* Al(CH3)3 adsorbed on Mo(321) precovered with 5.4 Al per nm², 1.11 nm² cell: rev-vdW-DF2 (remark: an adsorbed state may be short-lived; it may split as it lands) shortest adsorbate-to-substrate Al–Mo bond distance 2.81 angstrom, nearest-neighbor distance from adsorbate Al to surface Al 3.09 angstrom, shortest adsorbate-to-substrate C–Mo bond distance 2.45 angstrom, longest aluminum-carbon bond length in the adsorbate 2.09 angstrom